Simulation summary

alpha-ThSi2(112) by r²SCAN -> specific surface energy 0.92 J/m²
ScIrSe3(110) (Pna21) by r2SCAN+rVV10 -> specific surface energy 0.83 J/m²